With r2SCAN, we obtain for Y3O3Se (space group No. 148) an Y 4d PDOS per atom integrated over occupied states of 1.4, a centroid of the occupied Y 4d PDOS (E_VBM = 0) of -4.86 eV, an O 2p PDOS per atom integrated over occupied states of 4.9, a centroid of the occupied O 2p PDOS (E_VBM = 0) of -5.29 eV, a Se 4p PDOS per atom integrated over occupied states of 4.8 and a centroid of the occupied Se 4p PDOS (E_VBM = 0) of -3.83 eV.
With r2SCAN, we obtain for CaIn4Ga2 (space group No. 125) an energy width ΔE of the hyperbolic window of 0.00 eV and an average interband ε₂ between 800 and 2500 nm of 34.
With r2SCAN, we obtain for Pt5Cu2In (space group No. 55) an imaginary part of the interband dielectric function at 3 eV of 10 and an imaginary part of the interband dielectric function at 5 eV of 5.4.
With r2SCAN, we obtain for ordered SrCd0.5Zn0.5OS (space group No. 156) an effective mass of electrons of 0.29 m_e.
Calculations on Fe2AsS3 (space group No. 6) with r2SCAN yield a g(E_F) of 0.073 per eV per atom.
With r2SCAN, we obtain for NbPd3Pt4 (space group I4/mmm) a R(450 nm) of 59 %, a R(550 nm) of 66 %, a R(633 nm) of 67 % and a R(650 nm) of 67 %.
With r2SCAN, we obtain for ordered Mg0.5Zn0.5Cu2 (space group No. 216) an elastic shear modulus of 36.7 GPa, a Young's modulus of 99.5 GPa, a Poisson's ratio ν of 0.36, a density ρ of 7.12 g/cm³, a bulk modulus of 115 GPa and a universal anisotropy of 0.42.
Calculations on Y2CoZnC (space group P4/mmm) with r2SCAN yield a magnetic moment per atom of 0.00 μ_B/atom.
With r2SCAN+rVV10, we obtain for Co2TaTe2 (space group No. 62) an elastic shear modulus of 27.4 GPa, a Young's modulus of 69.5 GPa, a Poisson's ratio ν of 0.27, a density ρ of 9.31 g/cm³, a bulk modulus of 41.0 GPa and a universal anisotropy of 6.5.
With r2SCAN+SOC, we obtain for RaPbCl4 (space group No. 123) a spin-splitting energy ΔE (VB) of 0.00 meV, a linear-in-k valence-band spin-splitting parameter of 0.00 eV Å, a magnitude of the conduction-band spin splitting of 0.00 meV and a k-linear conduction-band spin-splitting coefficient of 0.00 eV Å.
With r2SCAN+U, we obtain for Ag2CuPuO6 (space group No. 12) an E_f of -1.29 eV/atom.
With r2SCAN, we obtain for Sr2BiIrO6 (space group No. 14) an average Sr Bader charge of 1.63 e, an average Bi Bader charge of 1.96 e, an average Ir Bader charge of 1.99 e and an average O Bader charge of -1.20 e.